We ran ωB97M-V/SMD//B3LYP-D4 on the third intermediate in the aqueous cleavage of the Ga-O bond of Ga(OH)2(H2O)-OSi(OH)3 (a cluster model of a silicate of Ga) by H3PO4 (3 further explicit waters, etchant at 1 mol/L, a path on which the metal first binds the new group; at this point: with the bond whole and a new group other than water on the metal) and found that its Ga-O Wiberg bond order (bond to the leaving group) is 0.34, its intrinsic atomic orbital charge on the central Ga is 1.30 e and its intrinsic atomic orbital charge on the leaving O is -0.86 e.

We ran ωB97M-V/SMD//B3LYP-D4 on the transition structure of aqueous-phase Ga-O bond cleavage in GaCl$_2$(H$_2$O)-OGa(OH)$_2$(H$_2$O), a cluster representing Ga$_2$O$_3$, by OH⁻ (3 further explicit waters, etchant at 1 mol/L, hydrolysis; at this point: Ga-O breaks) and found that its Ga-O Wiberg bond order (bond to the leaving group) is 0.16, its intrinsic atomic orbital charge on the central Ga is 1.03 e and its intrinsic atomic orbital charge on the leaving O is -0.86 e.

When the intermediate species in Ga–O bond rupture via HCl attack on GaF$_2$(H$_2$O)-OGa(OH)$_2$(H$_2$O) (a molecular model of Ga$_2$O$_3$) in aqueous medium (3 further explicit waters, etchant at 1 mol/L, its parts already together, a path on which the metal first binds the new group; at this point: with the bond whole and a new group other than water on the metal) is calculated with ωB97M-V/SMD//B3LYP-D4, the Ga-O Wiberg bond order (bond to the leaving group) is 0.40 and the Ga-Cl Wiberg bond order (new bond) is 0.71.

When the second saddle point on the path by which HF and H$_3$O⁺ together cleave the Ga–O bond of the Ga$_2$O$_3$ model compound GaF$_2$(H$_2$O)-OGa(OH)$_2$(H$_2$O) in water (3 further explicit waters, etchant at 1 mol/L, its parts already together, a path on which the metal first binds the new group; at this point: H transfer) is calculated with ωB97M-V/SMD//B3LYP-D4, the Ga-O Wiberg bond order (bond to the leaving group) is 0.33, the intrinsic atomic orbital charge on the central Ga is 1.39 e and the intrinsic atomic orbital charge on the leaving O is -0.69 e.